quartz (SiO2) (P3221, No. 154), defect pair of a B dopant on a Si site and a C dopant on an O site (B_Si–C_O), charge +1, C1 symmetry, local vibrational mode: the 2nd highest of 4 by PBEsol at r²SCAN's lattice (remark: its lab check passed, but had no case like this) → mode frequency (harmonic) 1451 cm-1
(0001) face of 4H-SiC with each surface silicon capped by a single hydrogen atom, band of the antisymmetric Mo-O stretch of O bonded to Mo (one mode per cell) at the reacting site after the step Si-H* + MoO2Cl2 → Si-MoO2Cl* + HCl, 1.0 nm² cell by rev-vdW-DF2 (remark: the product may have lower forms) → harmonic normal-mode frequency 959 cm-1
(2×1) Si(001) with H termination everywhere else, band of the umbrella of GeH3 bonded to Ge (2 modes per cell) at the reacting site after the step Ge2H6(g) → GeH3* + GeH3* (at the two atoms of one dimer (bare Ge and bare Ge)), 2.4 nm² cell by rev-vdW-DF2 (remark: the product may have lower forms) → intensity-weighted harmonic frequency ΣI_iω_i/ΣI_i 739 cm-1
beta-Si3N4 (P63/m), C on Si's site next to Mg on Si's site, charge 0, C1 symmetry, local vibrational mode: the highest of 4 found about its light atoms, mainly a stretch of N-C by HSE06 at r²SCAN's lattice (remark: further local modes may be missing) → mode frequency (harmonic) 1480 cm-1
OH-covered monoclinic HfO2(-111) (2.3 terminal OH nm⁻², 2.3 bridging OH nm⁻²), band of the O-H stretch of OH bonded to two Hf (one mode per cell) at the reacting site before the step O-H* + O-HfCl3* → (O)2HfCl2* + HCl (earlier: HfCl4 binds at O-H and loses Cl as HCl), 1.3 nm² cell by r²SCAN+rVV10 (remark: such values missed their lab check in r2SCAN+rVV10) → harmonic normal-mode frequency 3787 cm-1, anharmonic vibrational frequency in the Morse approximation 3598 cm-1, harmonic wavenumber ν̃ of the deuterated analogue (D instead of H) 2756 cm-1
hydroxylated alpha-Al2O3 (0001) carrying 15.3 × 10¹⁴ bridging OH/cm², band of the bend of OH bonded to two Al (one mode per cell) at the reacting site after the step O-HfCl3* + H2O → O-HfCl2(OH)* + HCl (earlier: HfCl4 binds at O-H and loses Cl as HCl), 1.4 nm² cell by PBEsol (remark: such values missed their lab check in r2SCAN+rVV10; the product may have lower forms) → harmonic normal-mode frequency 969 cm-1
AlN(10-10) passivated with one NH2 group on every outermost Al and one H atom on every outermost N, band of the rock of NH2 bonded to Al (mixed with the Al-N stretch of NH2 bonded to Al; motion of the slab's own bonds; 7 modes per cell) at the reacting site before the step N-H* + HfCl4 → N-HfCl3* + HCl, 0.9 nm² cell by PBEsol → intensity-weighted harmonic frequency ΣI_iω_i/ΣI_i 735 cm-1
otherwise H-covered Ge(001)-2×1, with its top layer of Si, band of the Si-H stretch of SiH2 bonded to two Ge (the lower in wavenumber of 2 such; one mode per cell) at the reacting site before the step Cl* + H* → HCl(g) (with both atoms from the first of two neighbouring top atoms that aren't dimerised (SiH-Cl and SiH-H); each site atom also has an outer H), 2.6 nm² cell by rev-vdW-DF2 → harmonic normal-mode frequency 2084 cm-1